| Crystal | Symmetry | Method | Result |
|---|---|---|---|
| Zr2Zn15Al2 | R-3m, No. 166 | r2SCAN | resistivity times mean free path along worst axis 22.5 ×10⁻¹⁶ Ω m² |
| BaAu3Ga4 | P4/mmm, No. 123 | r2SCAN | resistivity times mean free path along worst axis 32.9 ×10⁻¹⁶ Ω m² |
| MgZn2-type ScRe2 | - | r2SCAN | resistivity times mean free path along worst axis 14.0 ×10⁻¹⁶ Ω m² |
| Y2NbPd9 | P4/mmm | r2SCAN | resistivity times mean free path along worst axis 37.7 ×10⁻¹⁶ Ω m² |
| Ca2RuIr3Si4 | P-4m2 | r2SCAN | resistivity times mean free path along worst axis 29.3 ×10⁻¹⁶ Ω m² |
| V4Cr3Rh | P4/mmm, No. 123 | r2SCAN | resistivity times mean free path along worst axis 16.7 ×10⁻¹⁶ Ω m²; spin polarisation of current -35 % |
| Fe5Ni6Zn | Immm, No. 71 | r2SCAN | resistivity times mean free path along worst axis 12.5 ×10⁻¹⁶ Ω m²; spin polarisation of current 77 % |
| Ba4ZnGa3 | Pmm2, No. 25 | r2SCAN | resistivity times mean free path along worst axis 60.4 ×10⁻¹⁶ Ω m²; spin polarisation of current -26 % |
| Sr3Pd2Cu3 | Cmcm, No. 63 | r2SCAN | resistivity times mean free path along worst axis 32.6 ×10⁻¹⁶ Ω m² |
| Ba8Ag2Au3 | Cmmm, No. 65 | r2SCAN | resistivity times mean free path along worst axis 32.6 ×10⁻¹⁶ Ω m² |
| Mg3AuGa | C2/m, No. 12 | r2SCAN | resistivity times mean free path along worst axis 21.9 ×10⁻¹⁶ Ω m² |
| YSc6Mg | P-6m2, No. 187 | r2SCAN | resistivity times mean free path along worst axis 42.7 ×10⁻¹⁶ Ω m²; spin polarisation of current -16 % |
| EuIrSn2 | Cmcm, No. 63 | r2SCAN | resistivity times mean free path along worst axis 48.9 ×10⁻¹⁶ Ω m² |
| Ca2IrPtAl4 | Amm2, No. 38 | r2SCAN | resistivity times mean free path along worst axis 26.2 ×10⁻¹⁶ Ω m² |
| CuPdO2 | Pmmm, No. 47 | r²SCAN+U | resistivity times mean free path along worst axis 90.7 ×10⁻¹⁶ Ω m² |
| Ba2Au3In4Sb | P-4m2, No. 115 | r2SCAN | resistivity times mean free path along worst axis 97.9 ×10⁻¹⁶ Ω m² |
| Ti4Mn2In5 | P2/m | r2SCAN | resistivity times mean free path along worst axis 113 ×10⁻¹⁶ Ω m² |
| CaPd5As2 | Immm, No. 71 | r2SCAN | resistivity times mean free path along worst axis 19.2 ×10⁻¹⁶ Ω m² |
| MgWB4 | Immm, No. 71 | r2SCAN | resistivity times mean free path along worst axis 29.1 ×10⁻¹⁶ Ω m² |
| Sc5GaGe2 | I4/mcm | r2SCAN | resistivity times mean free path along worst axis 43.8 ×10⁻¹⁶ Ω m² |
| NbW2Mo3 | Imma, No. 74 | r2SCAN | resistivity times mean free path along worst axis 9.06 ×10⁻¹⁶ Ω m² |
| La3Cu4In2 | C2/m | r2SCAN | resistivity times mean free path along worst axis 30.2 ×10⁻¹⁶ Ω m² |
| HfMnNi6 | P6_3/mmc, No. 194 | r2SCAN | resistivity times mean free path along worst axis 14.6 ×10⁻¹⁶ Ω m²; spin polarisation of current 40 % |
| Ba3Pt2Zn9 | Immm, No. 71 | r2SCAN | resistivity times mean free path along worst axis 29.0 ×10⁻¹⁶ Ω m² |
| BaAlSi | Pnma | r2SCAN | resistivity times mean free path along worst axis 93.5 ×10⁻¹⁶ Ω m² |
| Fe3Pd13 | Amm2, No. 38 | r2SCAN | resistivity times mean free path along worst axis 13.8 ×10⁻¹⁶ Ω m²; spin polarisation of current 51 % |
| WCoNiRu | Pmmm | r2SCAN | resistivity times mean free path along worst axis 16.7 ×10⁻¹⁶ Ω m² |
| WFeIr2 | Pmmm, No. 47 | r2SCAN | resistivity times mean free path along worst axis 11.4 ×10⁻¹⁶ Ω m²; spin polarisation of current 10 % |
| Sr5Si4 | C2/m | r2SCAN | resistivity times mean free path along worst axis 108 ×10⁻¹⁶ Ω m² |
| La3ZnIn3 | C2/m, No. 12 | r2SCAN | resistivity times mean free path along worst axis 58.0 ×10⁻¹⁶ Ω m²; spin polarisation of current 2 % |
| La8Ru3Rh | Cm, No. 8 | r2SCAN | resistivity times mean free path along worst axis 54.3 ×10⁻¹⁶ Ω m² |
| Ba2Pd6SnP | R-3m, No. 166 | r2SCAN | resistivity times mean free path along worst axis 38.7 ×10⁻¹⁶ Ω m² |